DFT results

Task: estimate the r2SCAN+rVV10 result for the band of the O-H stretch of hydrogen-bonded OH bonded to Hf and Si (one mode per cell) at the reacting site after the step O-H* + HfCl4 → O-HfCl3* + HCl on amorphous SiO₂ surface carrying 4.1 × 10¹⁴ OH/cm² (1.5 nm² cell) (remark: one small patch, and a learned potential made the glass; the product may have lower forms).
Answer: average bond length for the stretching mode 0.980 Å, Cartesian interatomic force constant along the bond 40.9 eV/Å² and d_HB(H···O) 1.99 Å

Task: estimate the rev-vdW-DF2 result for the band of the symmetric Hf-Cl stretch of Cl bonded to Hf (one mode per cell) at the reacting site after the step Si-H* + HfCl4 → Si-HfCl3* + HCl on Si(111), with one H on each top Si atom (1.2 nm² cell) (remark: the product may have lower forms).
Answer: average bond length for the stretching mode 2.307 Å

Q: What does r2SCAN+rVV10 give for the band of the symmetric N-H stretch of weakly hydrogen-bonded NH2 bonded to Si (2 modes per cell) at the reacting site before the step N-H* + SiH3(NiPr2) → N-SiH3* + HNiPr2 on β-Si₃N₄(0001) with surface densities of 6.0 nm⁻² for NH₂ and 6.0 nm⁻² for NH (1.5 nm² cell)?
A: The average bond length for the stretching mode is 1.011 Å, the Cartesian interatomic force constant along the bond is 41.9 eV/Å² and the d_HB(H···N) is 2.24 Å.

Task: estimate the GGA-PBEsol result for the band of the O-H stretch of weakly hydrogen-bonded OH bonded to Ge (2 modes per cell) at the reacting site after the step O-H* + SiMe3(NMe2) → O-SiMe3* + HNMe2 on Ge(100)-(2×1) surface made up of H–Ge–Ge–OH dimers with all OH groups on one side of the row (1.3 nm² cell) (remark: the product may have lower forms).
Answer: average bond length for the stretching mode 0.987 Å